Task: estimate the DFT (r2SCAN) result for tetragonal OsBeGe (I4mm).
Answer: calculated band-gap energy 0.55 eV